{"compound": "SiC", "space_group": "F-43m, No. 216", "system": "under [210] uniaxial tensile stress", "method": "r²SCAN", "Si-C bond length (most elongated bond of this type) under a tensile strain of 27.5% [Å]": 2.178, "Si-C bond length (most elongated bond of this type) under a tensile strain of 30% [Å]": 2.208, "Si-C bond length (most elongated bond of this type) under a tensile strain of 32.5% [Å]": 2.238, "Si-C bond length (most elongated bond of this type) under a tensile strain of 35% [Å]": 2.270}